Computed values

## Cu–0.12% Zr with a grain size of 200 nm and Σ5(100) twist grain boundaries
Our DFT code (PBE) with saddles results
solute concentration in the grain interior: 0.084 at%
seg. energy: -0.913 eV
log10 lifetime (h): 4.22

## Cu with 0.165% Zr, 75 nm grains and Σ5(310) boundaries
VASP (PBEsol) with Borisov's relation results
solute concentration in the grain interior: 0.015 at%
seg. energy: -1.75 eV